Within r2SCAN, cubic ordered Zn0.25Cd0.75S (space group No. 215) is found to have a static dielectric constant of 9.1.
tetragonal BiCs2OF5 (space group No. 107) was studied in PBEsol, where its static dielectric constant equals 7.0.
orthorhombic bismuth oxysulfide (Bi2O2S) (space group No. 58) was studied in PBEsol (remark: doubtful), where its static dielectric constant equals 211.1.
Within PBEsol, orthorhombic AuKRbP (space group No. 40) (remark: doubtful) is found to have a static dielectric constant of 13.5.
CaZn4Se4Te (space group Imm2) was studied in r2SCAN, where its static dielectric constant equals 9.6.
pyrite-type GeN2 (biaxial ε∥ = +0.5%, (001) plane) was studied in r2SCAN, where its static dielectric constant equals 15.0.
trigonal K2FrF3 (space group No. 164) (+2.4% uniaxial deformation along [0001]) was studied in PBEsol, where its static dielectric constant equals 8.5.
Within r2SCAN, monoclinic AgYSe2 (space group No. 12) (+1% biaxial strain parallel to (010), zero out-of-plane strain) is found to have a static dielectric constant of 13.8.
Within r2SCAN, monoclinic Ca6S5Se (space group No. 12) (under an applied pressure of 6 GPa) is found to have a static dielectric constant of 9.6.
Within r2SCAN, BaTa2O6 (space group P-31m) (+3% biaxial strain in the (11-20) plane, other dimensions held) is found to have a static dielectric constant of 18.7. In experiments on BaTa2O6 (phase not stated), the static permittivity is 22 (film, sputtered).
rhombohedral CaHOF (space group No. 160) (biaxial ε∥ = -0.8%, (0001) plane) was studied in r²SCAN+D4, where its static dielectric constant equals 5.1.
tetragonal ordered CdGe0.5Si0.5P2 (space group No. 82) was studied in r2SCAN, where its static dielectric constant equals 12.7.